First-principles data

NH3* → NH2* + H* on Ir(111) with 2.5 nm⁻² of preadsorbed N,N'-dimethylacetamidinate (1.61 nm² cell, Me-amd: N,N'-dimethylacetamidinate) was studied in RPBE//rev-vdW-DF2, where its forward barrier E_a,fwd, referenced to the adsorbed reactant equals 1.11 eV and its reverse activation energy relative to the separately adsorbed products equals 0.91 eV.